Simulation summary

r²SCAN predicts that a lithium-for-gallium substitution (LiGa) in Ti2GaC MAX phase in P63/mmc, hexagonal (1 in every 8 substituted) has a unit cell dimension a of 3.064 Å, a c-axis length of 13.48 Å, an avg. dopant–NN distance (12 neighbors) of 2.975 Å and a ΔV/V (per-atom volumes) of 0.687 %.
HSE12s predicts that the (110) surface plane of tetragonal MgSc2Ni in P4/mmm, tetragonal (film 9.0 angstroms in thickness) (remark: doubtful: it includes the strain energy of another functional's geometry) has a surface formation energy of 1.2 J/m^2.
HSE06 predicts that a gallium-for-rhodium substitution (GaRh) in tetragonal Ti2Rh in I4/mmm, tetragonal (1 in every 9 substituted) has a D(E) averaged from about 0.4 eV below to about 0.4 eV above E_F of 0.406 states/eV per atom.
r2SCAN+SOC gives tetragonal Ba8La in I4/mmm, tetragonal a D(E) averaged from about 0.2 eV below to about 0.2 eV above E_F of 1.674 states/eV per atom.
PET-OMAD-S (machine-learned potential) gives monoclinic InAl3P3Sb in Cm, monoclinic an average volume per atom of 24 Å³/atom.
LDA predicts that an oxygen-for-nitrogen substitution (ON) (site 1 of 3) in trigonal Al5BN3As3 in P3m1, trigonal (1 in every 12 substituted) has a D(E) averaged from about 0.4 eV below to about 0.4 eV above E_F of 0.129 states/eV per atom.
HSE06 gives the (001) surface plane of orthorhombic FeZn2 in Cmcm, orthorhombic (film 8.4 angstroms in thickness) a D(E) averaged from about 0.2 eV below to about 0.2 eV above E_F of 0.377 states/eV per atom, a spin polarization near the Fermi level of -30.43 % and a largest atomic spin magnetic moment of 3.258 μ_B.
r²SCAN predicts that neutral antisite nickel on the platinum sublattice (NiPt) in rhombohedral CaNiPt3O8 in R-3m, rhombohedral (calculated in a cell of 26 atoms) has a total spin moment per cell of 4 μ_B and a largest atomic spin magnetic moment of 1.701 μ_B.
r2SCAN+rVV10 predicts that the (001) surface of MgV2O6 in C2/c (10.8 Å film) has a theoretical band gap of 3.1 eV.
r²SCAN gives a neutral O interstitial in PdAu3 in Pmm2 (32-atom cell) a D(E) averaged from about 0.4 eV below to about 0.4 eV above E_F of 0.368 states/eV per atom.
r2SCAN+D3(BJ) predicts that As substituting for Se (next to 3 W) in TaW3S4Se4 in Pmm2 (1 in 8) has a D(E) averaged from about 0.4 eV below to about 0.4 eV above E_F of 0.398 states/eV per atom.
PET-OMat-S (machine-learned potential) predicts that the (10-10) surface plane of trigonal Mn2Fe3Al4 in P-3m1, trigonal (film 7.1 angstroms in thickness) has a surface formation energy of 1.9 J/m^2.
HISS predicts that monoclinic Cd2Hg2STe3 in Cm, monoclinic has a theoretical minimum direct band gap of 0.592 eV.
r²SCAN gives the (010) surface plane of orthorhombic Sc3FeC4 in Immm, orthorhombic (film 10.8 angstroms in thickness) a largest atomic spin magnetic moment of 2.496 μ_B.
r2SCAN+rVV10 predicts that a nitrogen-for-oxygen substitution (N_O) (site 4 of 4) in orthorhombic SrVSi2O7 in Cmcm, orthorhombic (1 in every 28 substituted) has a total spin moment per cell of 3 μ_B and a largest atomic spin magnetic moment of 0.781 μ_B.
r²SCAN predicts that tetragonal WPd7 in I4/mmm, tetragonal has a unit cell dimension a of 3.927 Å and a c-axis length of 15.46 Å.
r2SCAN+D4 gives monoclinic BiInSb2Se6 in Cm, monoclinic a conduction-band effective mass of 0.24 m_0.
HSE06 predicts that the (100) surface of CaZn2Al2 in I4/mmm (4.1 Å film) (remark: doubtful: it includes the strain energy of another functional's geometry) has a surface formation energy of 1.1 J/m^2.
PBEsol gives a neutral sodium vacancy defect (VNa) in cubic NaLuRuH6 in F-43m, cubic (pure-element reservoirs, 36-atom supercell) a defect formation enthalpy ΔH_f of 3.5 eV.
HSE06 gives the (100) surface plane of tetragonal Au4In2SnSb in I4/mmm, tetragonal (film 11.2 angstroms in thickness) (remark: doubtful) a D(E) averaged from about 0.2 eV below to about 0.2 eV above E_F of 0.388 states/eV per atom.
PBEsol gives orthorhombic Sc2S2Te in Immm, orthorhombic a formation energy of -1.7 eV per atom.
HSE06+D3(BJ) gives a neutral bismuth vacancy defect (VBi) in rhombohedral Pt2BiSe3 in R-3m, rhombohedral (pure-element reservoirs, 48-atom supercell) (remark: doubtful: it includes the strain energy of another functional's geometry) a defect formation enthalpy ΔH_f of 0.4 eV.
rMS-RPBEl predicts that a neutral platinum vacancy defect (VPt) (site 2 of 6) in monoclinic W3Pt11 in Pm, monoclinic (calculated in a cell of 28 atoms) has a D(E) averaged from about 0.4 eV below to about 0.4 eV above E_F of 0.698 states/eV per atom.
HSE06 predicts that CdHgGeTe4 in C2 has a density of 5.994 g/cc, an average nearest-neighbour interatomic distance of 2.666 Å, an average distance from Hg to its 4 nearest neighbors of 2.842 Å and an average distance from Cd to its 4 nearest neighbors of 2.849 Å.
PET-MAD-S 1.6 (machine-learned potential) predicts that triclinic Cu2Mo2O7 in P-1, triclinic has an average volume per atom of 12 Å³/atom.
PBEsol predicts that the (110) surface plane of cubic RhAsS in P213, cubic (film 4.1 angstroms in thickness) has an electron affinity of 5.0 eV.
HSE06 gives the (100) surface plane of tetragonal BeHg3S4 in I-42m, tetragonal (film 14.0 angstroms in thickness) an average nearest-neighbour interatomic distance of 2.252 Å, a film thickness t from the outermost nuclear positions of 14.39 Å and a shortest nearest-neighbor distance of 2.037 Å.
r²SCAN gives a silver-for-rhodium substitution (AgRh) (site 1 of 5) in tetragonal FeIr3Rh12 in P4/mmm, tetragonal (4.17% Ag-doped) a unit cell dimension a of 3.818 Å, a c-axis length of 15.20 Å, an avg. dopant–NN distance (12 neighbors) of 2.717 Å and a ΔV/V (per-atom volumes) of 0.731 %.
HSE06 predicts that rhombohedral Sc4HfAl2 in R-3m, rhombohedral (remark: doubtful: it includes the strain energy of another functional's geometry) has a formation energy of -0.3 eV per atom.
PET-OMAD-S (machine-learned potential) gives Ru2PtGa3 in P4/mmm a C44 of 76.46 GPa, a polycrystalline Poisson's ratio ν (Hill average) of 0.340, a longitudinal wave speed c_L in a polycrystal of 4.864 km s⁻¹, a polycrystalline shear wave velocity of 2.397 km s⁻¹ and a Debye temperature (elastic) of 334.9 K.
r2SCAN+SOC gives the (110) surface plane of tetragonal ScZr4N5 in I4/m, tetragonal (film 20.3 angstroms in thickness) a work function Φ of 2.2 eV.
HSE06 predicts that a vanadium-for-chromium substitution in rhombohedral NaCrF6 in R-3, rhombohedral (1 in every 4 substituted) has a total spin moment per cell of 3 μ_B and a largest atomic spin magnetic moment of 0.910 μ_B.